PBEsol ΔSCF on HSE06 geometries gives a Zr atom (bonded to 6 O at 2.12 to 2.29 Å; 2.1 Å from the defect's centre; 1.4 Å into the orthorhombic Hf0.5Zr0.5O2 from the interface) at an O vacancy (charge -1; spin moment 1 μB; at the interface) in a stack of orthorhombic-phase (100) Hf$_{0.5}$Zr$_{0.5}$O$_{2}$ on top of a-Al$_{2}$O$_{3}$ (remark: atoms' shifts narrowly missed their lab check; one small model of the interface; the alloy is an ordered stand-in) a Zr 3d binding-energy shift excluding final-state screening, vs. the same atom with no defect of -1.11 eV and a Zr 3d chemical shift due to final-state effects, relative to the same atom in the defect-free system of -0.78 eV.